DFT results

Crystal; Symmetry; Case; Method; Remark; Result
monoclinic Ga₆InAlN₈; Cm, monoclinic; -; r2SCAN; -; "hole mass (harmonic mean over directions) 0.567 m_e; energy of mixing from InGa3N4 and AlGa3N4 in the Cm structure 5.133 meV/atom"
rhombohedral InTe (indium(II) telluride); R3m, rhombohedral; freestanding sheet, number of layers: 1; r²SCAN+D3(BJ); -; hole mass (harmonic mean over directions) 2.946 m_e
monoclinic ordered Hf₀.₈Zr₀.₂Se₂; C2/m, monoclinic; -; vdW-DF-C09; -; hole mass (harmonic mean over directions) 0.291 m_e
tetragonal TaRhO₄; I4₁md, tetragonal; -; PBEsol; -; hole mass (harmonic mean over directions) 1.361 m_e
rhombohedral GaInS₃; R3c, rhombohedral; -; PBEsol; -; "hole mass (harmonic mean over directions) 0.610 m_e; shear modulus (Hill average) 27.15 GPa; Young's modulus (Hill average) 73.77 GPa; elastic constant C11 141.1 GPa; elastic constant C12 80.81 GPa"
rhombohedral GaAlIn₂O₆; R3, rhombohedral; -; PBE; doubtful; hole mass (harmonic mean over directions) 1.727 m_e
Sn2S3Se; Cm; sheet, 1 layer; LDA; -; hole mass (harmonic mean over directions) 0.439 m_e
rhombohedral GaScO₃; R32, rhombohedral; -; LDA; doubtful; hole mass (harmonic mean over directions) 1.337 m_e
rhombohedral boron nitride; -; freestanding sheet, number of layers: 1; LDA; -; hole mass (harmonic mean over directions) 0.619 m_e
YScInN3; I4mm; -; PBE; -; "hole mass (harmonic mean over directions) 0.376 m_e; shear modulus (Hill average) 99.66 GPa; Young's modulus (Hill average) 247.8 GPa; elastic constant C11 321.7 GPa; elastic constant C12 60.19 GPa"
Hf3Se5Te; R3; sheet, 1 layer; LDA; doubtful: the gap is so narrow that the bands may be inverted; hole mass (harmonic mean over directions) 0.155 m_e
monoclinic PtSnS₄; P2/m, monoclinic; -; PBEsol; -; hole mass (harmonic mean over directions) 0.459 m_e